First-principles data

- Fe2CoNi (P4/mmm), (110) surface, 8.1 Å film: DFT-PBE electron work function 4.56 eV
- Hf6C5 (C2/m), carbon-site phosphorus (PC) (site 3 of 3), on 1 of 15 sublattice sites: DFT-PBEsol electronic density of states near the Fermi level (within about 0.4 eV) 0.251 states/eV per atom
- NbMoReS6 (Cm), 2D sheet, 1L: r2SCAN+D3(BJ) cleaving energy 0.44 J m⁻²
- AlTaO4 (P2/c), neutral oxygen vacancy (VO) (next to 1 Al and 2 Ta), supercell size: 24 atoms: DFT-PBEsol average nearest-neighbor outward relaxation at the defect site 0.018 Å, maximum displacement of a host atom from its unrelaxed position 0.085 Å
- tau-Ni23B6: DFT-PBE highest spin magnetic moment among all atomic sites 0.426 μB
- Ga4TeSe2S (P3m1), gallium-site lead (PbGa) (site 2 of 4), on 1 of 16 sublattice sites: r2SCAN+D3(BJ) (remark: doubtful: the moment doesn't fit the electron count, so bands are partly filled on this k-mesh) total spin moment per cell 0.556 μB, highest spin magnetic moment among all atomic sites 0.088 μB
- BiSeCl (Pnma): DFT-PBE (remark: doubtful: this method may have relaxed the cell to another structure than the given one) mean atomic volume 34.8 Å³ per atom
- In4P2AsSb (Pmm2): PET-MAD-S 1.6+D3(BJ) (machine-learned potential) ΔHf -0.29 eV atom⁻¹